When Fe5Co2Sn (I4/mmm) is calculated with DFT (LDA), the net magnetic moment μ is 1.90 μB/atom.

When Cu2InU2 (P4/mbm) is calculated with DFT-PBEsol (remark: not the ground state), the net magnetic moment μ is 1.11 μB/atom.